Simulation summary

r²SCAN+rVV10 run on SbOSe (C2) finished: Sb 5s electron count per atom (filled states) = 1.7, mean energy of the filled antimony 5s states measured from the valence band edge = -7.76 eV, Sb 5p electron count per atom (filled states) = 1.7, mean energy of the filled antimony 5p states measured from the valence band edge = -4.29 eV, O 2p electron count per atom (filled states) = 5.0, mean energy of the filled oxygen 2p states measured from the valence band edge = -4.26 eV